{"formula": "gallium nitride", "case": "substitutional Cd on the Ga site neighboring a F interstitial, charge -1, spin 1/2, about C1 symmetry, nucleus: Ga with 4 N at 1.96 to 2.02 Å and 1 F at 1.99 Å, 2.02 Å from the atom with the most spin", "xc": "DD-PBE0 on HSE06 geometries", "remark": "the isotropic part lacks core polarization", "isotropic hyperfine parameter a(⁶⁹Ga) [MHz]": -58.8, "Ga-69 dipolar hyperfine constant A_dip (A∥ = A_iso + 2A_dip) [MHz]": -1.35}